M-phase (P21/c) HfO2 (-101) film with 8 layers of metal ions and vacuum on both sides, H2O uptake: 3 per 35 Å² per face; LDA on r²SCAN+rVV10 geometries (remark: not checked against measurements); relative energy (references: bulk monoclinic P21/c and free H2O, 0 K): -181.9 meV per cation
a free-standing (010) film of 6 cation layers cut from monoclinic (P21/c) Hf0.5Zr0.5O2, Hf and Zr in alternate planes, with 4 H2O taken up on each face per 27 Å² cell; r²SCAN on r²SCAN+rVV10 geometries (remark: not checked against measurements); relative energy (references: bulk monoclinic P21/c and free H2O, 0 K): -274.7 meV per cation
a free-standing (010) film of 6 cation layers cut from monoclinic (P21/c) ZrO2, with 2 H2O taken up on each face per 27 Å² cell; one-shot HSE06 on r²SCAN+rVV10 orbitals and geometries (remark: not checked against measurements); relative energy (references: bulk monoclinic P21/c and free H2O, 0 K): -20.3 meV per cation